DFT results

| compound | space group | experiment | theory | result |
|---|---|---|---|---|
| CuSrNa | P-3m1, No. 164 | - | r2SCAN, quasi-harmonic to first order | mean linear thermal expansion coefficient at room temperature from r2SCAN 25.9 ppm/°C; average Grüneisen parameter at room temperature (r2SCAN) 0.78; r2SCAN thermal pressure coefficient at room temperature 0.90 MPa/K; r2SCAN lattice thermal expansion coefficient (1/a)(da/dT) at room temperature 24.1 ppm/°C; αb (300 K, r2SCAN) 24.1 ppm/°C; coefficient of linear thermal expansion parallel to c at room temperature from DFT with the r2SCAN functional 29.6 ppm/°C |
| Mg2Si | Fm-3m | linear thermal expansion coefficient = 14.8 10⁻⁶/K (CaF2 type), Grüneisen parameter = 1.32 (high-temperature value, thermal expansion) | r2SCAN, quasi-harmonic to first order | mean linear thermal expansion coefficient at room temperature from r2SCAN 13.76 ppm/°C; linear thermal expansivity α averaged from 300 K to 1000 K using the r2SCAN meta-GGA 14.9 ppm/°C; average Grüneisen parameter at room temperature (r2SCAN) 1.34; r2SCAN thermal pressure coefficient at room temperature 2.34 MPa/K |